Simulation summary

HSE03 predicts that neutral V_P in zinc-blende AlP (F-43m) (54-atom cell) (remark: doubtful: the moment doesn't fit the electron count, so bands are partly filled on this k-mesh) has a computed largest E_g near the Fermi energy of 1.439 eV, a computed gap between the highest occupied and lowest unoccupied levels of 0.000 eV, a net spin magnetization integrated over the cell of 0.750 Bohr magnetons and a largest on-site spin moment of 0.036 Bohr magnetons. In the lab, undoped AlP (F-43m) shows a band gap of 2.45 eV (300 K, indirect).
PBE0 predicts that neutral V_As (site 2 of 2) in monoclinic Al5P3As2 (Cm) (30-atom cell) has a computed largest E_g near the Fermi energy of 0.742 eV, a computed gap between the highest occupied and lowest unoccupied levels of 0.000 eV and a largest on-site spin moment of 0.088 Bohr magnetons.